First-principles data

Crystal, Space group, Case, Functional, Result
TiFeSi (titanium iron silicide), "Pnma, No. 62", "neutral antisite iron on the silicon sublattice (FeSi), calculated in a cell of 24 atoms", GGA-PBEsol, DOS near E_F (about ±0.4 eV) 0.785 states/eV per atom
intermetallic PtAu, "P4/nmm, No. 129", -, r²SCAN, DOS near E_F (about ±0.4 eV) 0.805 states/eV per atom
Hf4ZnInC2 (hafnium zinc indium carbide), "P-6m2, No. 187", "germanium at the indium position (GeIn), 1/4 substitution", SCAN+rVV10, DOS near E_F (about ±0.4 eV) 0.437 states/eV per atom
Hf3UN4, Pm-3m, -, LDA, DOS near E_F (about ±0.4 eV) 0.528 states/eV per atom; shear modulus (VRH average) 173.1 GPa; isotropic Young's modulus in the Voigt–Reuss–Hill (VRH) scheme 433.5 GPa; highest phonon frequency at q = 0 for the cell used in the calculation 522.9 cm-1; excess enthalpy over a mechanical mixture of Fm-3m UN and Fm-3m HfN -13.03 meV atom⁻¹; VRH Poisson's ratio 0.252
intermetallic Ba2Pd4CuSn3, "P-4m2, No. 115", "cesium at the barium position (CsBa), 1/8 substitution", GAM, DOS near E_F (about ±0.4 eV) 0.581 states/eV per atom
intermetallic Ir3Pt, "C2/m, No. 12", "palladium at the platinum position (PdPt), 1/9 substitution", HSE, DOS near E_F (about ±0.4 eV) 0.811 states/eV per atom
LaTiAlGe2 (lanthanum titanium aluminum germanide), "I-4m2, No. 119", "neutral antisite aluminum on the lanthanum sublattice (AlLa), calculated in a cell of 25 atoms", HSE, DOS near E_F (about ±0.4 eV) 0.478 states/eV per atom
Li2HgHF6, C2/m, "neutral F vacancy (next to 1 Hg and 2 Li), 30-atom cell", LDA, DOS near E_F (about ±0.4 eV) 0.191 states/eV per atom